Computed values

Q: What does r2SCAN give for Ta₄Sr₃O₁₂ [#204]?
A: The abs. cross section per particle volume (small sphere in water, 400–700 nm) is 2.5 μm²/μm³ and the abs. cross section per particle volume (small sphere in water, 700–1350 nm) is 48 μm²/μm³.